First-principles data

1. amorphous Ta2O5 bearing 4.7 OH groups per square nanometer, C atom (in C7H12HfNO; bonded to H, 2 C and Hf; one of 5 alike) of the adsorbed product of the step O-Hf(C5H5)(NMe2)2* + H2O → O-Hf(C5H5)(NMe2)(OH)* + HNMe2 (earlier: HfCp(NMe2)3 binds at O-H and loses NMe2 as HNMe2), adsorbed at a surface density of 0.79 × 10¹⁴ per cm²: PBEsol ΔSCF on r²SCAN+rVV10 geometries (remark: not checked against measurements; one small patch, and a learned potential made the glass; the surface is metastable, as it has a lower form; the product may have lower forms) core-level C 1s binding-energy shift (relative to C bonded to H, 2 C and Hf in gaseous HfCp(NMe2)3) -0.51 eV